{"formula": "MgFeTiO4", "sg": "P41", "xc": "r2SCAN+U", "magnetization M [Bohr magnetons per atom]": 0.0}
{"formula": "Br6 Np1 Rb2", "sg": "#128", "xc": "r2SCAN+U", "magnetization M [Bohr magnetons per atom]": 0.0}
{"formula": "Cl6 Cs2 Np1 Tl1", "sg": "#59", "xc": "r2SCAN+U", "magnetization M [Bohr magnetons per atom]": 0.4}
{"formula": "FeRh5Ga2", "sg": "I4/mmm", "xc": "DFT (r2SCAN)", "magnetization M [Bohr magnetons per atom]": 0.6}
{"formula": "BaLa2O2", "sg": "I4/mmm", "xc": "r2SCAN+rVV10", "magnetization M [Bohr magnetons per atom]": 0.0}
{"formula": "Cl8 Cr1 K2 Tl1", "sg": "#10", "xc": "r2SCAN+U+rVV10", "magnetization M [Bohr magnetons per atom]": 0.2}
{"formula": "Ce1 Li3 Np2 S6", "sg": "#12", "xc": "DFT (r2SCAN)", "magnetization M [Bohr magnetons per atom]": 0.8}
{"formula": "Ag2PbFeF8", "sg": "P2/m", "xc": "r2SCAN+U", "magnetization M [Bohr magnetons per atom]": 0.3}